First-principles data

1. interstitial H atom close to the interface of a-Al2O3 with bixbyite-type In2O3(001), 2.1 Å into bixbyite In2O3 from interface 1, bonded to 1 O in charge state +1 and to 1 In in charge state -1: r2SCAN meta-GGA (remark: one site in one model; a metastable level in HSE06; not converged with the cell's size; the same calculation in HSE06 missed its lab check) transition level above valence band of bixbyite In2O3 (0/-1) 1.50 eV